DFT results

## a-InGaZnO4 at a low density of 5.53 g/cm³, Zn atom (with a share of the trapped electrons; neighbours O at 1.97, 2.17 and 2.19 Å; nearest metal Zn at 2.43 Å; 3.58 Å from the defect) at interstitial H (charge -1; as a hydroxyl; nearest metals Zn at 2.6 Å, In at 2.8 Å, Ga at 2.9 Å, Ga at 2.9 Å and In at 3.1 Å)
HSE06 ΔSCF on r²SCAN geometries results
remark: not checked against measurements; a learned potential made the glass; it may ionize in a larger cell; metals trap two of the electrons, and in HSE06 such forms are almost never as stable as charge +1; without the cell's charged background, about 0.2 eV higher per unit of positive charge
Zn 2p binding energy relative to the average for zinc in the defect-free film: -0.72 eV

## atomic H adsorbed on Ru(0001) precovered with 3.9 CO per nm², 1.02 nm² cell
rev-vdW-DF2 results
d(H_ads–Ru_surf), shortest: 1.89 Å

## porous low-k organosilicate glass (SiCOH) with two methyl groups per three Si atoms (simulated as Si27C18O45H54), one CH4 molecule
r²SCAN+rVV10 results
remark: not checked against measurements; the glass is a bond-switching model
solution energy at the most stable site (relative to the free gas, negative if bound, median of 5 cells): -0.25 eV
energy of solution from the free gas into the most stable site, zero-point energy included (negative if bound, median of 5 simulation cells): -0.21 eV

## clean tungsten (110) surface, reaction [C2H5O]* + Hf(NEtMe)4 → NEtMe* + [C2H5O]Hf(NEtMe)3 (Hf(NEtMe)4 = tetrakis(ethylmethylamido)hafnium) at a full inhibitor layer of ethanol (bound by EtOH → C2H5O* + ½ H2; 6.7 per nm²), less one molecule per cell,, 1.48 nm² supercell
optB88-vdW//r²SCAN+rVV10 results
remark: not checked against measurements; an inhibitor lifts off the surface, over an unknown barrier; from a constrained structure, not a true saddle; the reference layer relaxed to a lower form
TS energy relative to separated reactants: 2.38 eV
surface reaction barrier starting from the adsorbed state: 3.44 eV

## amorphous SiO2 with 4.1 OH/nm², dicobalt hexacarbonyl tert-butylacetylene adsorbed, 10 Pa gas pressure, 1.45 nm² cell
transition-state theory on r²SCAN+rVV10 results
remark: not checked against measurements; one patch of a glass that a learned potential made; the slab has a lower form
log10(θ) at adsorption-desorption equilibrium for the intact molecule, 250 °C, reactions ignored: -5.9

## alpha-Al2O3, Mg_Al defect
DD-RSH-CAM results
nearest-neighbor Mg-O distance (charge state -1): 1.95 Å
Δr(Mg) from the lattice site, q = -1: 0.07 Å

## clean (010) face of orthorhombic NiSi (Pnma, shortest axis b), surface Si atom (bonded to 3 Ni, and to 2 O of the adsorbate; 0.3 Å above the adsorbate-free surface's top heavy atom) beside reacted O3 (split into O (on Si) and 2 × O (on Ni and Si)), adsorbate coverage of 0.89 per nm²
RPBE ΔSCF on r²SCAN+rVV10 geometries results
remark: its lab check passed, but had no case like this; the thin slab distorts; the surface is metastable, as it has a lower form; other products may be lower
Si 2p3/2 binding energy (referenced to the Fermi level, calibrated to one measured line): 100.77 eV
Si 2p3/2 relative binding energy (substrate line set to zero): 1.09 eV

## amorphous HfO2 with 6.7 OH/nm², reaction [C6H6N]* + MoO2Cl2 → Cl* + [C6H6N]MoO2Cl at a full inhibitor layer of aniline (bound by aniline + OH* → C6H6N* + H2O; 4.2 per nm²), less one molecule per cell,, 1.19 nm² supercell
rev-vdW-DF2//r²SCAN+rVV10 results
remark: not checked against measurements; in the adsorbed product the ligand only bridges to the surface; one patch of a glass that a learned potential made
reaction energy before product desorption, relative to the separated reactants: -0.15 eV

## a-In–Ga–Zn–O with cation ratio In:Ga:Zn = 1:4:1, O vacancy (charge +1; the missing O was bonded to 2 Ga; nearest metals Ga at 1.9 Å, Ga at 2.4 Å, Zn at 2.7 Å, Ga at 2.9 Å and Zn at 3.0 Å)
DFT-HSE06 results
remark: not checked against measurements; a learned potential made the glass
ΔE vs. the mean of the q+1 and q−1 charge states (state q never stable if ΔE > 0): 0.79 eV

## Gd,Ce-codoped polar orthorhombic (Pca2_1) HfO2 with Gd on 6.25% and Ce on 3.12% of the cation sites and compensating vacancies on 1.56% of the O sites, zero stress, one Hf29Gd2CeO63 special quasirandom structure (SQS)
r²SCAN+rVV10 results
remark: not checked against measurements
one third of the trace of the optical dielectric tensor: 4.77

## otherwise H-saturated Si(110), reaction GeH3* + H* → GeH2* + H2(g) (elimination from an adsorbed fragment; the group's H leaves with the other site's H) at two bonded surface atoms (Si-GeH3 and Si-H), 1.25 nm² surface cell
rev-vdW-DF2//r²SCAN+rVV10 results
remark: not checked against measurements; may be too high, as the path was followed without spin; the path's product lies well above the lowest
activation energy of the reverse reaction starting from the adsorbed products: 0.12 eV

## Pt adatom on Co(0001)
RPBE results
remark: the same calculation in r2SCAN+rVV10 missed its lab check on metal adatoms
atomic adsorption energy with respect to the isolated atom (negative means binding): -4.396 eV

## gas-phase ligand-exchange reaction SiCl(CH3)3 + BH3 → SiH(CH3)3 + BH2Cl
ωB97X-D3(BJ) results
internuclear separation of the reacting Si–Cl bond in the first reactant: 2.08 Å
MBO of the reacting Si–Cl bond in reactant 1: 1.09
Hirshfeld atomic charge on silicon in reactant 1: 0.39 e
B–H bond length (reacting bond, second reactant): 1.20 Å
Mayer's bond order for the reacting boron-hydrogen bond in the second-listed reactant: 0.98
q(B) (Hirshfeld, second reactant): 0.18 e

## beta-Si3N4 (P63/m), Pt on Si's site, in its lowest form at each charge
DFT-HSE06 results
remark: the supercell may bias an open shell's anisotropy; not checked against measurements
sensitivity of the defect formation energy to biaxial tensile strain in the (001) plane, charge state -1, electron chemical potential at the VBM: -162 meV/%
dE_f/dε for uniaxial stress ∥ [100] (ε > 0 in tension, q = -1, EF = E_VBM, min. over orientations): -210 meV/%
max. dE_f/dε over orientations (uniaxial stress ∥ [100], tensile ε > 0, q = -1, EF = E_VBM): 45 meV/%

## BBB adsorbed on Si-terminated tetragonal MoSi2(112)
rev-vdW-DF2 results
d(B_ads–Si_surf), shortest: 1.94 Å
d(B_ads–Mo_surf), shortest: 2.41 Å
max. B-B bond length (adsorbate): 1.68 Å

## the reaction Mo(C6H6)* → Mo* + C6H6* on Mo(321)
harmonic transition-state theory on rev-vdW-DF2 results
remark: this method missed its lab check on barriers; the barrier may be far too high, as the path may not begin at the reactant's lowest pose; DFT didn't follow the whole path
lg(k_fwd/s⁻¹) at 200 °C: 1.3
lg(k_fwd/s⁻¹) at 300 °C: 3.4
lg(k_fwd/s⁻¹) at 400 °C: 4.8
log10 of the reverse rate constant in s⁻¹ at 300 °C, per site at unit coverages: 4.5

## amorphous Ga2O3, O atom (bonded to 3 Ga at 1.85 to 1.99 Å) (the higher in coupling of 2 such), pristine structure from quench run 3
r²SCAN with semicore states results
remark: such values missed their lab check; a learned potential made the glass
C_Q(¹⁷O): 4.77 MHz

## Ge-doped polar orthorhombic Hf0.5Zr0.5O2 (Pca2₁) with Ge on 18.8% of cation sites, zero stress, one Hf13Zr13Ge6O64 special quasirandom structure (SQS)
r²SCAN+rVV10 results
remark: the polar phase is strongly distorted
density: 7.757 g/cc

## regular O atom (as a self-trapping site) near the interface of amorphous HfO2 on amorphous In3GaZn2O8, 6.2 Å into the amorphous HfO2 from interface 2, at a site bonded to 2 Hf, Fermi level at the VBM of amorphous In3GaZn2O8
DFT-HSE06 results
remark: one site in one model; not checked against measurements
E_f(q = +2) relative to the neutral as-built site: -2.05 eV
E_f(q = +1) relative to the neutral as-built site: -0.80 eV
E_f(q = 0) relative to the neutral as-built site: 0.00 eV

## a-In–Ga–Zn–O with cation ratio In:Ga:Zn = 2:3:1, In atom (neighbours O at 2.10, 2.11, 2.14, 2.16, 2.31 and 2.37 Å; nearest metal In at 2.99 Å; 4.02 Å from the defect) at an O vacancy holding one H (charge 0; as H on metal; the missing O was bonded to 2 In, 1 Ga and 1 Zn; nearest metals In at 1.9 Å, In at 2.0 Å, In at 2.6 Å, In at 2.8 Å and Ga at 3.4 Å)
HSE06 on r²SCAN geometries results
remark: a learned potential made the glass; this form is never the stable one in HSE06
spin-up minus spin-down s-electron count in the atomic PAW sphere: 0.003 electrons
p-orbital spin population in the atom's PAW sphere: 0.000 electrons
net spin of d character in the atom's projector augmented-wave sphere: 0.000 electrons

## reaction Ir(C2H4)2Cp(g) + 9/2 N2H4(g) → Ir(s) + 9 HCN(g) + 11 H2(g)
ωB97M-V with measured sublimation enthalpies results
remark: this method missed its lab check
298 K reaction enthalpy: 6.73 eV

## bare monoclinic ZrO2(-111) substrate, ordered monolayer of the amine C8H19N (R-NH2 → RNH2*, R = octyl), 2.25 × 10¹⁴ molecules/cm², 1 per cell
rev-vdW-DF2 results
remark: this kind of calculation missed its lab check; such tilts were far too large
cant angle of the chains from the surface normal: 71 degrees

## gas-phase reaction AlHMe2 + H2O → AlHMe(OH) + CH4
transition-state theory on PBE0-D3(BJ) results
remark: not checked against measurements; the reactants first form a complex; the barrier from the reactants' complex may be much higher
common logarithm of the pseudo-unimolecular rate constant in s⁻¹ at 200 °C with the co-reactant at 100 Pa: 4.4
common logarithm of the pseudo-unimolecular rate constant in s⁻¹ at 300 °C with the co-reactant at 100 Pa: 4.1
common logarithm of the pseudo-unimolecular rate constant in s⁻¹ at 400 °C with the co-reactant at 100 Pa: 3.9

## wurtzite GaN (P63mc), S on N's site next to interstitial F, charge 0, atom: S with 4 Ga at 2.17 to 2.33 Å and 1 F at 2.34 Å, part of the defect
DFT-r2SCAN results
ground-state partial charge on sulfur from Bader analysis: -0.97 e